DFT results

Within r²SCAN, rhombohedral ordered Sc$_{0.5}$Al$_{0.5}$N [R-3m] is found to have a lowest optical phonon frequency at Γ (imaginary shown as negative) of 223.0 cm^-1, a Tr(κ$_{L}$)/3 at 300 K of 26.66 W/m·K, a phonon thermal conductivity perpendicular to the c-axis at 300 K of 26.04 W/m·K, a lattice thermal conductivity κ$_{L}$ along c at 300 K of 27.89 W/m·K and an average κ$_{L}$ at 300 K (isotopically pure) of 26.66 W/m·K.
tetragonal Au1 Sc1 Te2 [I-42d] was studied in r²SCAN, where its crystal density equals 6.237 g/cm³, its mean nearest-neighbour distance equals 2.771 angstrom, its unit cell dimension a equals 6.354 angstrom, its lattice constant c equals 13.11 angstrom and its Sc-site bond length averaged over the 4 nearest neighbours equals 2.802 angstrom.
KNaTiF6 [P312] was studied in r2SCAN+D3(BJ), where its mean high-frequency relative permittivity equals 1.966, its direction-averaged n(0) equals 1.402 and its optical anisotropy Δn (n$_{e}$ − n$_{o}$) equals -0.019.
Within WC, tetragonal Al1 B3 N4 [P-4m2] (+3% uniaxial strain along [110]) is found to have a cell volume per atom of 7.0 Å³ per atom.
hexagonal C1 Si1 Ti2 [P6$_{3}$/mmc] (+0.5% biaxial strain in the (0001) plane) was studied in HISS (remark: doubtful), where its density of states within about 0.2 eV of the Fermi energy equals 0.273 states/eV per atom.
Within HISS, tetragonal Ni2 Ru1 V1 [P4/mmm] is found to have a density of states within about 0.2 eV of the Fermi energy of 0.613 states/eV per atom, a mean magnitude of the group velocity on the Fermi surface of 3.688 10⁵ m/s, a VRH shear modulus G of 123.6 GPa, a Hill Young's modulus E$_{H}$ of 322.9 GPa, an elastic tensor component C$_{11}$ of 386.6 GPa and an elastic tensor component C$_{12}$ of 266.7 GPa.
tetragonal Ag1 Ga1 Te4 Zn2 [I-42m] was studied in GGA-PBEsol, where its lowest optical phonon frequency at Γ (imaginary shown as negative) equals 41.90 cm^-1.
Within MACE-MPA-0 (machine-learned potential), cubic Ag1 Nd1 Ni4 [F-43m] is found to have a cell volume per atom of 14.9 Å³ per atom.